DFT results

monoclinic VCl2 in C2/m was studied in HISS, where its magnetic moment per atom equals 0.00 μB/atom.
Within TASK, cubic CeAu2Cd in Fm-3m is found to have a magnetic moment per atom of 0.30 μB/atom.
Within PBEsol, tetragonal FePd in I41/amd (+0.5% (001) biaxial strain) is found to have a magnetic moment per atom of 1.63 μB/atom. Measurements on unstrained FePd (disordered fcc, Fm-3m) find a saturation moment per atom of 1.5 μB (298 K, atomically disordered).
Within r2SCAN+rVV10, ScZrCo2 in Cmmm is found to have a magnetic moment per atom of 0.30 μB/atom.